Within DFT-r2SCAN, cubic Tl3SeO4F in P-43m is found to have a calculated least direct gap with spin-orbit coupling of 3.15 eV.
Cs2BaTa2O7 in I4/mmm was studied in DFT-r2SCAN, where its calculated least direct gap with spin-orbit coupling equals 2.92 eV.